Calculated properties

PBE+SOC run on TaW₃ in Ama2 finished: ΔH_f = 0.05 eV/atom
DFT-PBEsol run on NaPSeTe in R3m finished: ΔH_f = -0.32 eV/atom
PET-MAD-S 1.6 (machine-learned potential) run on Na2KInF6 in Fm-3m finished: ΔH_f = -2.74 eV/atom
DFT-r2SCAN run on Hf₂Ru₅N₇ in C2/m finished: ΔH_f = -0.19 eV/atom
DFT-PBEsol run on TiSnSe4, sheet finished: ΔH_f = -0.66 eV/atom
PBE+D4 run on In₆PAs₅ in Pm finished: ΔH_f = -0.18 eV/atom
DFT-PBEsol run on YCu₄Al₈ in I4/mmm (remark: doubtful: it includes the strain energy of another functional's geometry) finished: ΔH_f = -0.32 eV/atom
MACE-MPA-0 (machine-learned potential) run on Sn₂Si₃C₅ in Cm finished: ΔH_f = 0.18 eV/atom